With DFT (r2SCAN), we obtain for an O atom (neighbours Ga at 1.88 Å (which has 4 O), Zn at 1.97 Å (4 O), Zn at 2.08 Å (4 O), In at 2.18 Å (6 O)) in amorphous InGaZnO_x (In/Ga/Zn molar ratio 4/2/3) (defect-free, quenched sample 5) (remark: not checked against measurements; a learned potential made the glass) an initial-state O 1s binding-energy shift (relative to its element's mean in the defect-free film) of 0.28 eV.